formula	space group	case	theory	remark	result
Si3N4 on polar-face GaN	-	Ga atom (bonded to 1 H at 1.81 Å and 4 N at 1.97 to 2.02 Å; bonded to the added H; 4.0 Å into the GaN from the interface at the N face (000-1) of GaN) at interstitial H (charge -1; 4.7 Å into the GaN from the interface at the N face (000-1) of GaN) in a stack	PBEsol ΔSCF on HSE06 geometries	atoms' shifts narrowly missed their lab check; one small model of the interface	core-level Ga 2p binding-energy shift (relative to the mean line inside the GaN without the defect) -0.63 eV; initial-state part of the Ga 2p shift (relative to the mean line inside the GaN without the defect) -0.61 eV; final-state (screening) part of the Ga 2p shift (relative to the mean line inside the GaN without the defect) -0.02 eV
oxidative attack of peracetic acid on the Si–Ge bond of Si(GeH3)(SiH3)(OH)–GeH3 (a cluster mimicking SiGe) in aqueous medium	-	explicit solvation by 3 extra waters, 1 molar etchant, oxidation in more than one elementary step	ωB97M-V/SMD//B3LYP-D4	this method missed its lab check; the change with temperature is unreliable; ωB97M-V's barriers for Ge and SiGe are far above those from measured etch rates	Gibbs energy barrier at 80 °C (largest rise from the reactants or any minimum reached first) 98.9 kJ/mol; log10 of the Eyring rate per bond in s⁻¹ (80 °C, 1 mol/L of etchant) -1.8
hydroxylated m-HfO2(-111) with 2.3 terminal and 2.3 bridging OH groups per nm²	-	band of the bend of OH bonded to two Hf (mixed with the antisymmetric Hf-O stretch of O bonded to two Hf; the 4th highest in wavenumber of 4 such; one mode per cell) at the reacting site after the step O-H* + Hf(OMe)4 → O-Hf(OMe)3* + MeOH, supercell cross-section 1.3 nm²	PBEsol	not checked against measurements; the product may have lower forms	infrared intensity (per cell, field normal to the surface) 33 km/mol
amorphous multicomponent oxide with In, Ga and Zn cations in a mole ratio of 2:1:3	-	Zn atom (neighbours O at 2.01, 2.01 and 2.08 Å; H at 1.73 Å; nearest metal Zn at 3.05 Å; 1.73 Å from the defect) at an O vacancy holding one H (charge +1; as H on metal; the missing O was bonded to 2 In and 2 Zn; nearest metals Zn at 2.0 Å, In at 2.3 Å, In at 2.3 Å, Zn at 3.0 Å and Zn at 3.1 Å)	r2SCAN	not checked against measurements; a learned potential made the glass; without the cell's charged background, about 0.2 eV higher per unit of positive charge; with the core hole its sign may differ	initial-state Zn 1s binding-energy shift (relative to its element's mean in the defect-free film) 0.82 eV; initial-state Zn 1s binding-energy shift (relative to the same atom without the defect) 0.50 eV
Ir(CH2CHCHCH2)Cp adsorbed on Ir(100)	-	-	detailed balance with unit sticking on r2SCAN+rVV10//rev-vdW-DF2	the same calculation in rev-vdW-DF2 missed its lab check on binding energies	log10 of the desorption rate constant in s⁻¹ (200 °C) -2.8; log10 of the desorption rate constant in s⁻¹ (300 °C) 0.7; log10 of the desorption rate constant in s⁻¹ (400 °C) 3.1
tetragonal Al3Zr	I4/mmm, tetragonal	vacancy on the Zr sublattice paired with an interstitial C atom (V(Zr)–C(i)), tetragonal D0₂₃ phase, Pearson symbol tI16	r2SCAN	another form has nearly the same energy	relaxation volume (200-site supercell) -2.2 Å³; distance from the defect atom to the nearest Al atom 1.96 Å; distance from the C defect atom to the center of the vacant site 1.83 Å; Bader charge of the C defect atom -3.10 e
cubic GaP	F-43m, cubic	interstitial Cu at the Ga-core 90° Lomer dislocation, Burgers vector 1/2⟨110⟩, line along ⟨110⟩, glide plane (001), core structure: 5/7 ring, one defect per 15.4 Å of line	r2SCAN	this method missed its lab check in Si; may be much too strong, as the cell's other dislocations add to the shear; includes the potential of a charged line, which depends on the cell; the crystal between the cell's cores is strongly sheared	binding energy to the dislocation (positive if they attract, Fermi level 0.34 eV above the valence band) 1.04 eV; binding energy to the dislocation (positive if they attract, Fermi level 1.14 eV above the valence band) 1.04 eV
(10-10) face of beta-Si3N4 carrying 4.5 NH2 and 4.5 NH groups per square nanometer	-	etch step (*N)SiF3 + HF(g) → *NH + SiF4(g) (HF breaking the last Si-N back bond; once the site has reacted with 2 HF; the site also has a dative bond to *NH2), supercell cross-section 1.32 nm²	transition-state theory on r2SCAN+rVV10	this method missed its lab check on barriers	log10 of the rate of crossing the barrier in s⁻¹ (from the gas at 1 Torr, per free site, 250 °C) -0.5; log10 of the rate of crossing the barrier in s⁻¹ (from the gas at 1 Torr, per free site, 600 °C) 0.6; log10 of the rate constant of crossing the barrier in s⁻¹ (from the adsorbed state, 25 °C) -5.7; log10 of the rate constant of crossing the barrier in s⁻¹ (from the adsorbed state, 250 °C) 2.0; log10 of the rate constant of crossing the barrier in s⁻¹ (from the adsorbed state, 600 °C) 6.2
clean C54 TiSi2(001) surface	-	F atom (bonded to C, and to Ti of the surface) of intact adsorbed CF3, 0.64 nm⁻² coverage	PBEsol ΔSCF on r2SCAN+rVV10 geometries	its lab check passed, but had no case like this; the thin slab distorts; the surface is metastable, as it has a lower form	core-level F 1s binding energy (from the Fermi level, calibrated to one measured line) 687.22 eV
indium zinc oxide (amorphous, 1 In per 5 Zn)	-	Zn atom (bonded to 4 O; 3.96 Å from the defect) at an O vacancy (charge +2; the missing O was bonded to 1 In and 2 Zn; nearest metals In at 2.1 Å, Zn at 2.3 Å, Zn at 2.4 Å, Zn at 3.1 Å and Zn at 3.1 Å)	r2SCAN	not checked against measurements; a learned potential made the glass; without the cell's charged background, about 0.2 eV higher per unit of positive charge; with the core hole its sign may differ	initial-state Zn 1s binding-energy shift (relative to its element's mean in the defect-free film) -0.04 eV; initial-state Zn 1s binding-energy shift (relative to the same atom without the defect) 0.08 eV
amorphous multicomponent oxide with In, Ga and Zn cations in a mole ratio of 3:1:2	-	random O atom, undefected	LAK with a full core hole on r2SCAN geometries	such values missed their lab check; a learned potential made the glass	centroid of the O K-edge absorption (over 528 to 548 eV, with 1 eV broadening, calibrated to ZnO's measured peak, mean over the 5 sites where it's bonded to 2 In and 1 Zn) 538.41 eV; centroid of the O K-edge absorption (over 528 to 548 eV, with 1 eV broadening, calibrated to ZnO's measured peak, mean over the 4 sites where it's bonded to 2 In and 2 Zn) 538.25 eV; centroid of the O K-edge absorption (over 528 to 548 eV, with 1 eV broadening, calibrated to ZnO's measured peak, mean over the 5 sites where it's bonded to 3 In) 538.34 eV; centroid of the O K-edge absorption (over 528 to 548 eV, with 1 eV broadening, calibrated to ZnO's measured peak, mean over the 3 sites where it's bonded to 3 In and 1 Ga) 538.46 eV; centroid of the O K-edge absorption (over 528 to 548 eV, with 1 eV broadening, calibrated to ZnO's measured peak, mean over the 11 sites where it's bonded to 3 In and 1 Zn) 538.27 eV; centroid of the O K-edge absorption (over 528 to 548 eV, with 1 eV broadening, calibrated to ZnO's measured peak, mean over the 7 sites where it's bonded to 1 In, 1 Ga and 1 Zn) 538.37 eV
(110) facet of MgF2	-	ligand transfer F* + SiBr4 → Br* + SiFBr3, which hands Br to a top Mg atom (originally bonded to 5 F), 1.58 nm^2 surface supercell	r2SCAN+rVV10	the ligand ends on another atom	zero-point correction to the reaction energy (from the separated reactants to the separated products) 0.01 eV
HfB2	P6/mmm	AlB2-type structure, in shear on (10-10) along [-12-10], other stresses relaxed	r2SCAN	-	shear modulus (at small strain) 278 GPa
a single Cr adatom on bare NiAl(110)	-	-	transition-state theory on RPBE with r2SCAN+rVV10's prefactor	the same calculation in r2SCAN+rVV10 missed its lab check on barriers	rate per path of hopping in the second easiest direction (25 °C) 4.5e+06 s⁻¹; rate per path of hopping in the second easiest direction (100 °C) 6.1e+07 s⁻¹; rate per path of hopping in the second easiest direction (250 °C) 1.2e+09 s⁻¹; rate per path of hopping in the second easiest direction (400 °C) 6.3e+09 s⁻¹
cubic Ta	Im-3m, cubic	gallium atoms randomly occupying tantalum lattice sites, 3.0 defects per 100 lattice sites	PBEsol	-	typical distance from Ga to the nearest Ga 4.73 Å; typical distance from Ga to the nearest Ta 2.83 Å; typical distance from Ta to the nearest Ta 2.82 Å
AlH(CH3) adsorbate on the Al termination of Al3Ta(110) with an existing N(CH3)2 adlayer (3.6 N(CH3)2 nm⁻²)	-	cell cross-section 1.4 nm^2	rev-vdW-DF2	this method missed its lab check on clean surfaces; an adsorbed state may be short-lived	formation energy (against Al(s) and CH4(g)) -0.27 eV; change in adsorption energy from the clean surface (positive if weaker) -0.31 eV
clean gold (111) surface	-	ordered monolayer of the sulfonic acid C10H5F17O3S (R-SO3H → RSO3* + ½ H2, R = 1H,1H,2H,2H-perfluorodecyl), coverage 2.75 molecules nm⁻², 1 per surface cell	rev-vdW-DF2	this kind of calculation missed its lab check; without the herringbone reconstruction	monolayer thickness (from the uncoated surface's top atom to the molecules', not counting H) 13.1 Å
Ga on Hf's site near the interface of amorphous HfO2 on amorphous InGaZn4O7	-	0.4 Å into the amorphous HfO2 from interface 2, at a site bonded to 7 O	HSE06	one site in one model; a metastable level; involves a charge at which the stack's own anions bond to each other; this method missed its lab check; includes rebonding	mass-weighted displacement ΔQ between the charge states (+1/0) 13.4 amu^½ Å
bilayer of a-Al2O3 on top of a-InGaZn4O7	-	Zn atom (bonded to 4 O at 1.96 to 2.13 Å; 4.1 Å from the defect's centre; 1.3 Å into the amorphous Al2O3 from the interface) at C on O's site with added H (charge +7; 2.8 Å into the amorphous InGaZn4O7 from the interface) in a stack	HSE06 ΔSCF	atoms' shifts narrowly missed their lab check; one small model of the interface; includes a wider rearrangement of the stack; an unsure alignment; atoms move off their sites	core-level Zn 2p binding-energy shift (relative to the same atom without the defect) 2.02 eV
thermal ALD of Co on Co(0001) from Co(Me-amd)2, then H2O2	-	doses: 10 Pa for 2 s then 100 Pa for 10 s, with 5 s purges, Me-amd: N,N'-dimethylacetamidinate	a mean-field microkinetic model on RPBE//rev-vdW-DF2 (worse than guessing on published processes)	this model missed its lab check; the model has no sink for the precursor's carbon, so any that stays limits growth; saturation is unsure, as dense layers rebuild the surface; no growth of Co; that may be false, as this functional puts deposition too far uphill	net Co growth per cycle (100 °C) 0.00 atoms/nm²; net Co growth per cycle (200 °C) 0.00 atoms/nm²
monoclinic ordered Ga0.125Al0.875N	Cm, monoclinic	C dopant on a N site (C(N)), ordered alloy structure, 2a position with a local environment of 3 Al and 1 Ga, site–neighbour distances averaging 1.91 Å	DD-RSH-CAM	a charge may not be stable; this method missed its lab check	transition level above valence band (+4/+3) 0.63 eV; transition level below conduction band (+4/+3) 5.35 eV
clean AlAs(001)-c(4×4)β	-	reaction AsH3(g) → AsH2* + H* (dissociative adsorption) at the two atoms of one dimer (bare As and bare As), the dimer is the middle one of its block, 1.28 nm² cell	rev-vdW-DF2//r2SCAN+rVV10	r2SCAN+rVV10 missed its lab check on barriers; other bonds change too	reverse barrier 0.38 eV
monoclinic ZrO2	P21/c, monoclinic	Sc dopant on a Zr site paired with a Cl dopant on an O site (Sc(Zr)–Cl(O)), charge -1, spin 1/2, on the O site with 3 Zr at a mean 2.09 Å, about C1 symmetry, nucleus: Sc with 6 O at 2.03 to 2.61 Å and 1 Cl at 2.40 Å, part of the defect, 4.63 Å from the atom with the most spin	HSE06	transition-metal guests' couplings missed their lab check	isotropic ⁴⁵Sc hyperfine coupling a 0.64 MHz; axial ⁴⁵Sc hyperfine coupling b (A∥ = a + 2b) 0.17 MHz
Si(100)-2×1 surface saturated with H–Si–Si–OH dimers, all oriented the same way within a row	-	N atom (in C6H19AlN3; bonded to 2 C and Al) of reacted Al(NMe2)3 (turned into C6H19AlN3 (with H from the slab, on O)), 0.85 nm⁻² coverage	PBEsol ΔSCF on r2SCAN+rVV10 geometries	not checked against measurements; the surface is metastable, as it has a lower form; other products may be lower	core-level N 1s binding-energy shift (relative to N bonded to 2 C and Al in gaseous Al(NMe2)3) -0.93 eV